With transition-state theory on r2SCAN+rVV10, we obtain for the reaction O-La(C5H5)2* + H2O → O-La(C5H5)(OH)* + CpH (co-reactant's ligand exchange; following O-H* + LaCp3 → O-La(C5H5)2* + CpH; the grafted La is bonded to two O and two OH of the surface) on (101) face of α-cristobalite (SiO2) bearing 4.9 single silanols (≡Si–OH) per square nanometre (1.63 nm² cell) (remark: this method missed its lab check on barriers; a lower path may exist) a log_10 k(300 °C) for barrier crossing by the adsorbed reactant (k in s⁻¹) of 5.8 and a log_10 k(400 °C) for barrier crossing by the adsorbed reactant (k in s⁻¹) of 7.0. With transition-state theory on rev-vdW-DF2//r2SCAN+rVV10, we obtain for the reaction Si2Cl6(g) → Si2Cl5* + Cl* (dissociative adsorption; Si2Cl5 goes to the Si rest atom and Cl to the Si adatom) at an adatom and the nearest rest atom (bare Si and bare Si) on clean silicon (111) surface with a 2×2 array of adatoms (1.54 nm² cell) (remark: r2SCAN+rVV10 missed its lab check on barriers) a base-10 logarithm of the rate constant (s⁻¹) at 800 °C, with the adsorbed state as the initial state of 10.9 and a base-10 logarithm of the rate constant (s⁻¹) at 1000 °C, with the adsorbed state as the initial state of 11.1. With transition-state theory on rev-vdW-DF2//r2SCAN+rVV10, we obtain for the reaction Ga(CH3)2* + H* → GaCH3* + CH4(g) (elimination from an adsorbed fragment; the group's CH3 leaves with the other site's H) at neighbouring atoms of two dimers in one row (Ge-Ga(CH3)2 and Ge-H) on silicon (001)-2x1 passivated with hydrogen except at the sites involved (2.36 nm² cell) (remark: not checked against measurements) a log₁₀(k/s⁻¹) for barrier crossing at 400 °C of 1.4, a log₁₀(k/s⁻¹) for barrier crossing at 600 °C of 4.0, a log₁₀(k/s⁻¹) for barrier crossing at 800 °C of 5.6 and a log₁₀(k/s⁻¹) for barrier crossing at 1000 °C of 6.7. With transition-state theory on RPBE//r2SCAN+rVV10, we obtain for the reaction CH3* + H* → CH4(g) (recombinative desorption) at two neighbouring top atoms (Ge-CH3 and Sn-H) on Ge(111) surface with its remaining dangling bonds terminated by H (1.25 nm² cell) (remark: r2SCAN+rVV10 missed its lab check on barriers) a log10 of the rate constant in s⁻¹ at 300 °C of -4.3, a log10 of the rate constant in s⁻¹ at 400 °C of -1.7 and a log10 of the rate constant in s⁻¹ at 500 °C of 0.2. With transition-state theory on RPBE//r2SCAN+rVV10, we obtain for the etch step (*N)3SiF + HF(g) + HF(g) → (*N)2SiF2 + *NH + HF(g) (HF breaking the Si-N back bond, with a second HF as the proton's relay) on NH2/NH-terminated a-Si3N4 (4.3 NH2 nm⁻², 4.3 NH nm⁻²) (at the Si that starts bonded to F at 1.60, N at 1.73, N at 1.76 and N at 1.78 Å, whose 1.78 Å bond breaks, 1.16 nm² cell) (remark: r2SCAN+rVV10 missed its lab check on barriers; a higher saddle may lie on the way; a proton is already shared or passed in the adsorbed state; its edge-sharing tetrahedra may be unusually reactive; one patch of a glass that a learned potential made; one site of one small amorphous model; the surface is metastable, as it has a lower form) a log10 of the forward rate constant (s⁻¹) at 25 °C, starting from the adsorbed reactant of -2.0, a log10 of the forward rate constant (s⁻¹) at 250 °C, starting from the adsorbed reactant of 4.3 and a log10 of the forward rate constant (s⁻¹) at 600 °C, starting from the adsorbed reactant of 7.7. Calculations on the reaction C3H7* → H* + C3H6(g) (β-hydride elimination; the group's β H atom goes to a surface Ge atom that is two bonds from its site) at the two atoms of one dimer (Ge-C3H7 and Ge-H) on otherwise clean Ge(001)-2×1 (2.56 nm² cell) with transition-state theory on r2SCAN+rVV10 (remark: not checked against measurements; the products lie above the transition state) yield a log10 of the rate constant in s⁻¹ at 300 °C of 0.2, a log10 of the rate constant in s⁻¹ at 400 °C of 2.1 and a log10 of the rate constant in s⁻¹ at 500 °C of 3.5. Calculations on the reaction CCTBA → CO* + C11H10Co2O5* (dissociative adsorption) on unpassivated Pt(111) surface (1.07 nm² cell) with transition-state theory on r2SCAN+rVV10 (remark: this method missed its lab check on barriers; its electronic state is in doubt) yield a base-10 logarithm of the rate constant (s⁻¹) at 100 °C, with the adsorbed state as the initial state of 9.8, a base-10 logarithm of the rate constant (s⁻¹) at 200 °C, with the adsorbed state as the initial state of 10.5, a base-10 logarithm of the rate constant (s⁻¹) at 300 °C, with the adsorbed state as the initial state of 11.0 and a base-10 logarithm of the rate constant (s⁻¹) at 400 °C, with the adsorbed state as the initial state of 11.3. Calculations on the ligand transfer Cl* + Hhfac → hfac* + HCl, which hands hfac to a top Ga atom (originally bonded to 3 N and 2 Cl) on Cl-covered GaN(0001) having three Cl atoms for each four uppermost Ga (1.05 nm² cell) with transition-state theory on ωB97M-V//r2SCAN+rVV10 (remark: r2SCAN+rVV10 missed its lab check on barriers; a higher saddle may lie on the way; a lower path may exist; the polar slab has an unscreened field) yield a base-10 logarithm of the forward rate constant in s⁻¹ at 150 °C, with the adsorbed state as the initial state of -0.2, a base-10 logarithm of the forward rate constant in s⁻¹ at 250 °C, with the adsorbed state as the initial state of 2.2 and a base-10 logarithm of the forward rate constant in s⁻¹ at 350 °C, with the adsorbed state as the initial state of 3.8.